Computed values

With DFT (r2SCAN), we obtain for Ho6Lu2N7 (space group Fm-3m, No. 225) (remark: 4f moments left out) a magnetic moment of 0.00 μB per atom. Calculations on Ca2MgF6 (space group Immm) with r2SCAN+rVV10 yield a volume of 12.1 Å³ per atom. Calculations on CuBS2 (space group Pna2_1, No. 33) with HSEsol yield a formation energy of -0.51 eV per atom. Calculations on Lu2MnO2I4 (space group P-4m2, No. 115) with r2SCAN with spin-orbit coupling in second variation yield an orbital moment of the most magnetic atom in r2SCAN of 0.029 μB. With DFT (r2SCAN), we obtain for Rh2GeSi (space group P21/m) a volume of 14.4 Å³ per atom. Calculations on BeHF (space group C2/m) with r2SCAN+rVV10 yield an exfoliation energy of 9.3 meV/Å². Calculations on NaGaH2 (space group Pnma, No. 62) with r2SCAN, harmonic yield a lowest optical phonon at Γ (negative if imaginary) by r2SCAN of -23 cm⁻¹, a highest phonon at Γ without the LO shift by r2SCAN of 1707 cm⁻¹, a lowest phonon among the waves that double the cell (negative if imaginary) by r2SCAN of 8 cm⁻¹ and a top of the phonon spectrum by r2SCAN of 1708 cm⁻¹. With DFT (r2SCAN), we obtain for Cs2Ba2BiI3 (space group R-3m, No. 166) a calculated least direct gap of 1.50 eV.